DFT results

[PBEsol] orthorhombic Ba2PN3 [Cmcm]: calculated band gap = 1.57 eV